| compound | space group | method | formation energy [eV atom⁻¹] |
|---|---|---|---|
| Bi2CuCoO6 | P-1 | r2SCAN+U+rVV10 | -1.11 |
| Pd3Sb | I4/mmm | r2SCAN meta-GGA | -0.37 |
| MnAlO2(BO3) | Cmc21 | r2SCAN+U | -2.49 |
| La4Zn5P | Cmcm | r2SCAN meta-GGA | -0.61 |
| Na6Co4O9Cl | Cm | r2SCAN+U | -1.42 |
| CuNiCoSnS4 | P-42_1m | r2SCAN+rVV10 | -0.42 |
| AlOsO4 | Cmmm | r2SCAN meta-GGA | -1.99 |
| Cu2Ge2MoTe5 | P2/c | r2SCAN+rVV10 | 0.00 |
| NbV2O6 | Cmcm | r2SCAN+U | -2.49 |
| MoMnRh6 | P-6m2 | r2SCAN+rVV10 | -0.24 |
| BaSrHf2N4 | P2_1/m | r2SCAN meta-GGA | -1.60 |
| BiTiO3 | P1 | r2SCAN+U+rVV10 | -2.42 |
| Be3Bi2P4 | P1 | r2SCAN+rVV10 | -0.23 |
| Cu12Si12O37 | P1 | r2SCAN+U | -2.09 |
| ZrAu2AsP | P2_1/m | r2SCAN+rVV10 | -0.59 |
| SrGaO | P4/nmm | r2SCAN meta-GGA | -1.83 |